First-principles data

ordered Cd$_{0.5}$Zn$_{0.5}$S$_{0.5}$Se$_{0.5}$ (P3m1, #156), lattice fixed to that of HgZnSSe; DFT (PBEsol); mean nearest-neighbor separation 2.450 Å; average Cd-site bond length (4 nearest neighbors) 2.570 Å
SrFe$_2$ZrO$_6$ (Imm2, #44), +1% biaxial strain parallel to (001), zero out-of-plane strain; DFT (PBEsol); mean nearest-neighbor separation 1.993 Å; shortest center-to-vertex distance in the Fe coordination polyhedron 1.873 Å; maximum distance from Fe to its first-shell neighbors 2.103 Å
BTiN$_2$Cl (I-4m2, #119), lattice fixed to that of BZrN$_2$Cl; DFT (PBEsol); mean nearest-neighbor separation 1.806 Å; average Ti-site bond length (4 nearest neighbors) 2.127 Å
PbVO2Se (P4/mmm), on the lattice of PbZrO2Se; DFT (PBEsol); mean nearest-neighbor separation 2.369 Å; average V-site bond length (4 nearest neighbors) 2.069 Å
Lu$_3$Mn$_3$Ga$_2$Si (P-6, #174), -3% biaxial strain parallel to (0001), zero out-of-plane strain; DFT (PBEsol); mean nearest-neighbor separation 2.602 Å; shortest center-to-vertex distance in the Lu coordination polyhedron 2.771 Å; maximum distance from Lu to its first-shell neighbors 3.362 Å
LiSiNO (Pca2$_1$, #29), ε = -3.6% along [010], all other strain components zero; DFT (PBE); mean nearest-neighbor separation 1.710 Å; shortest center-to-vertex distance in the N coordination polyhedron 1.760 Å; maximum distance from N to its first-shell neighbors 1.772 Å
BaSi$_2$ (P4$_1$32, #213), lattice fixed to that of SrSi$_2$; DFT (PBE); mean nearest-neighbor separation 2.690 Å; average Ba-site bond length (8 nearest neighbors) 3.306 Å
cubic Ag2O (Pn-3m), +1.6% biaxial strain in the (001) plane, other dimensions held; DFT (PBEsol); mean nearest-neighbor separation 2.058 Å; shortest center-to-vertex distance in the O coordination polyhedron 2.058 Å; maximum distance from O to its first-shell neighbors 2.058 Å
Y$_3$NbO$_7$ (Cmmm, #65), lattice fixed to that of La$_3$NbO$_7$; DFT (PBE); mean nearest-neighbor separation 2.179 Å; mean distance between the Y site and its first-shell neighbors 2.499 Å
Mg$_{14}$AgSb (P-6m2, #187), ε = +2% along [0001], all other strain components zero; DFT (r2SCAN); mean nearest-neighbor separation 3.122 Å; shortest center-to-vertex distance in the Ag coordination polyhedron 3.112 Å; maximum distance from Ag to its first-shell neighbors 3.136 Å
Zn3SSeTe (P3m1), -1.5% (0001) biaxial strain, out-of-plane dimension fixed; DFT (PBEsol); mean nearest-neighbor separation 2.391 Å; shortest center-to-vertex distance in the Te coordination polyhedron 2.530 Å; maximum distance from Te to its first-shell neighbors 2.604 Å
HfSnS4 (P3m1), +2% biaxial strain in the (0001) plane, other dimensions held; PBE+D3(BJ); mean nearest-neighbor separation 2.578 Å; shortest center-to-vertex distance in the Hf coordination polyhedron 2.564 Å; maximum distance from Hf to its first-shell neighbors 2.565 Å
ordered W$_{0.5}$Mo$_{0.5}$S$_{0.5}$Se$_{1.5}$ (Pmn2$_1$, #31), +1% biaxial strain parallel to (010), zero out-of-plane strain; PBE+D3(BJ); mean nearest-neighbor separation 2.494 Å; shortest center-to-vertex distance in the W coordination polyhedron 2.531 Å; maximum distance from W to its first-shell neighbors 2.536 Å
AuCu2AsSe4 (P-42m), on the lattice of AuCu2AsS4; DFT (PBE); mean nearest-neighbor separation 2.327 Å; average Se-site bond length (4 nearest neighbors) 2.360 Å
beta-GaSe (P63/mmc), -2.25% biaxial strain in the (0001) plane, other dimensions held; PBE+D3(BJ); mean nearest-neighbor separation 2.450 Å; shortest center-to-vertex distance in the Ga coordination polyhedron 2.442 Å; maximum distance from Ga to its first-shell neighbors 2.458 Å
BaZrS3 (P63/mmc), on the lattice of BaZrSe3; DFT (PBEsol); mean nearest-neighbor separation 2.760 Å; average S-site bond length (2 nearest neighbors) 2.567 Å
AuGaSSe (R3m), on the lattice of AuInSSe; PBE+D3(BJ); mean nearest-neighbor separation 2.406 Å; average Ga-site bond length (4 nearest neighbors) 2.519 Å
CdZnTe2 (R3m), +2.25% shear strain between [1-100] and [11-20]; DFT (PBEsol); mean nearest-neighbor separation 2.673 Å; shortest center-to-vertex distance in the Zn coordination polyhedron 2.626 Å; maximum distance from Zn to its first-shell neighbors 2.691 Å
PtPdSi$_2$ (Pmn2$_1$, #31), ε = +2.4% along [100], all other strain components zero; DFT (PBEsol); mean nearest-neighbor separation 2.428 Å; shortest center-to-vertex distance in the Pd coordination polyhedron 2.417 Å; maximum distance from Pd to its first-shell neighbors 2.926 Å
PdN$_6$H$_{12}$O$_4$ (C2/m, #12), lattice fixed to that of NiN$_6$H$_{12}$O$_4$; r2SCAN+rVV10 (remark: doubtful: the cells may be in different spin or electronic states, so their differences needn't come from the stated change); mean nearest-neighbor separation 1.122 Å; average Pd-site bond length (6 nearest neighbors) 2.192 Å
ordered In$_{0.4}$Al$_{0.6}$As (C2, #5), -1.5% biaxial strain parallel to (001), zero out-of-plane strain; DFT (PBEsol); mean nearest-neighbor separation 2.467 Å; shortest center-to-vertex distance in the As coordination polyhedron 2.431 Å; maximum distance from As to its first-shell neighbors 2.612 Å
Ga$_2$NP (P3m1, #156), lattice fixed to that of Al$_2$NP; DFT (PBE); mean nearest-neighbor separation 2.056 Å; mean distance between the Ga site and its first-shell neighbors 2.049 Å
AuSn$_3$ (I4/mmm, #139), lattice fixed to that of AuIn$_3$; DFT (PBEsol); mean nearest-neighbor separation 3.151 Å; average Sn-site bond length (12 nearest neighbors) 3.168 Å
RuNbN$_2$ (P2/m, #10), lattice fixed to that of TaNbN$_2$; DFT (LDA); mean nearest-neighbor separation 2.056 Å; average Ru-site bond length (6 nearest neighbors) 2.190 Å